Simulation summary

Compound, System, Method, Remark, Initial-state O 1s core-level binding energy shift relative to the O average in the defect-free film [eV], Initial-state O 1s core-level binding energy shift relative to the same atom in the defect-free structure [eV]
amorphous InGaZnO4, "O atom (bonded to 3 In and 1 Zn; 2.81 Å from the defect) at an O vacancy holding two H (charge 0; as two H on metals; the missing O was bonded to 3 In and 1 Zn; nearest metals In at 1.8 Å, Zn at 2.0 Å, In at 2.2 Å, In at 2.6 Å and Ga at 3.5 Å)", DFT (r2SCAN), not checked against measurements; a learned potential made the glass; includes a lasting rearrangement of the glass; with the core hole its sign may differ, 0.19, 0.07